[HSE06+D3(BJ)] ZrSHCl [R3m], +2.4% uniaxial strain along [1-100], other dimensions held: calculated direct gap E_g,dir = 3.045 eV, E_strain = 5.338 meV/atom, tension-positive uniaxial stress = 4.325 GPa